crystal, symmetry, case, method, remark, result
ordered Mg0.5Cd0.5Te, "C2/m, #12", "neutral antisite Mg on the Cd sublattice (Mg_Cd), 48-atom cell", GAM, "doubtful: the average over energy may be far from the value at the Fermi level itself, and can even change the other way", density of states within about 0.4 eV of the Fermi level 0.336 states/eV per atom
PdAu2Sn2Sb2, "C2/m, #12", -, r²SCAN, -, density of states within about 0.2 eV of the Fermi level 0.416 states/eV per atom
Rb2MoO2S2, "C2/c, #15", "vanadium substitutional on Mo, 1 in 4", r²SCAN, -, net spin moment of the cell 1 μB; largest spin moment on one atom 0.337 μB
Ba5SrLu4O10Te2, "I4mm, #107", -, HSE, -, energy of mixing from Sr3Lu2O5Te and Ba3Lu2O5Te in the P4/mmm structure -7.880 meV/atom